DFT results

## BaSrMoO4 in I4mm
r2SCAN meta-GGA results
N(E) within ~0.4 eV of E_F: 0.365 states/eV per atom

## LiPdAl2 in Fm-3m, Ni substituting for Pd, 25% Ni
optB88-vdW results
remark: doubtful
N(E) within ~0.4 eV of E_F: 0.220 states/eV per atom

## Au3CuNi2Sn2 in Amm2
r2SCAN meta-GGA results
N(E) within ~0.4 eV of E_F: 0.462 states/eV per atom

## SrHg2Si2 in Imm2, under -1.2% of biaxial strain in the (001) plane (on the ordered crystal's own axes)
r2SCAN meta-GGA results
N(E) within ~0.4 eV of E_F: 0.282 states/eV per atom

## Ti₂CN in R3̄m
DFT (PBE) results
N(E) within ~0.4 eV of E_F: 0.314 states/eV per atom

## MnCoNi6 in P4/mmm, neutral Co vacancy, 32-atom cell
DFT (PBE) results
N(E) within ~0.4 eV of E_F: 1.184 states/eV per atom
spin polarization ratio near the Fermi energy: -44.00 %
total spin magnetic moment of the cell: 34.22 Bohr magnetons
maximum local spin moment: 3.267 Bohr magnetons

## Mn2CoPtNi12 in I4/mmm
r2SCAN meta-GGA results
N(E) within ~0.4 eV of E_F: 0.822 states/eV per atom
spin polarization ratio near the Fermi energy: -60.24 %
maximum local spin moment: 3.603 Bohr magnetons

## Pd7Ga3 in C2/m, In substituting for Pd (site 4 of 4), 7.14% In
DFT (PBE) results
N(E) within ~0.4 eV of E_F: 0.338 states/eV per atom